Calculated properties

Pb5CdS3Se3 (Pmm2), neutral Cd interstitial, 24-atom cell, from the pure elements by PBEsol => formation energy 1.65 eV
cubic NbZrBaNaO6 (F-43m), neutral oxygen self-interstitial (O_i), relative to the pure elements, supercell of 30 atoms by SevenNet-l3i5 (machine-learned potential) => formation energy 2.96 eV
triclinic Sn2Ge4SeTe5 (P1), neutral tellurium vacancy (V_Te) (site 5 of 5), relative to the pure elements, supercell of 24 atoms by WC (remark: doubtful: it includes the strain energy of another functional's geometry) => formation energy 1.56 eV
trigonal Sn2TiZr2Se10 (P3m1), neutral zirconium-on-tin antisite defect (Zr_Sn) (site 1 of 2), relative to the pure elements, supercell of 45 atoms by MACE-MPA-0+D3(BJ) (machine-learned potential) => formation energy -2.30 eV
HfSnSi2O8 (Cmmm), neutral Hf-on-Si antisite, 24-atom cell, from the pure elements by HSE06 (remark: doubtful) => formation energy -2.20 eV
Ta3WS6Se2 (Imm2), neutral Se vacancy, 24-atom cell, from the pure elements by rVV10 => formation energy 1.99 eV
tetragonal AgMg2Ca3 (P4/mmm), neutral magnesium-on-silver antisite defect (Mg_Ag), relative to the pure elements, supercell of 24 atoms by r2SCAN => formation energy 0.56 eV
trigonal BiK3As6Se12 (P-3), neutral hydrogen interstitial (H_i), relative to the pure elements, supercell of 44 atoms by LDA (remark: doubtful: it includes the strain energy of another functional's geometry) => formation energy 0.84 eV
rhombohedral CuLa2Si (R3m), neutral silicon self-interstitial (Si_i), relative to the pure elements, supercell of 32 atoms by PBEsol => formation energy -0.05 eV
tetragonal In4La3Ge (I4/mcm), neutral indium vacancy (V_In), relative to the pure elements, supercell of 32 atoms by optPBE-vdW (remark: doubtful: it includes the strain energy of another functional's geometry) => formation energy 1.26 eV
trigonal Sn4ZrS4Se6 (P3m1), neutral selenium vacancy (V_Se) (site 5 of 6), relative to the pure elements, supercell of 45 atoms by LDA (remark: doubtful: it includes the strain energy of another functional's geometry) => formation energy 2.80 eV
trigonal Sn5Ge7 (P3m1), neutral copper interstitial (Cu_i), 36-atom host supercell, Sn-rich regime by WC (remark: doubtful: it includes the strain energy of another functional's geometry) => formation energy 0.83 eV
Ta2IrAl3 (P63/mmc), neutral Ir-on-Ta antisite, 36-atom cell, from the pure elements by r2SCAN => formation energy 0.16 eV
rhombohedral Co3Ti4 (R-3), neutral titanium vacancy (V_Ti) (next to 6 Co and 2 Ti), 28-atom host supercell, Ti-rich regime by PET-OMat-S (machine-learned potential) => formation energy 1.25 eV
LaAg5 (F-43m), neutral La-on-Ag antisite (16-fold site), 24-atom cell, La-rich by LDA (remark: doubtful: it includes the strain energy of another functional's geometry) => formation energy -0.10 eV
trigonal Al3Cu8Ru (P3m1), neutral ruthenium-on-copper antisite defect (Ru_Cu) (site 1 of 8), relative to the pure elements, supercell of 36 atoms by HSE06 (remark: doubtful: it includes the strain energy of another functional's geometry) => formation energy 0.20 eV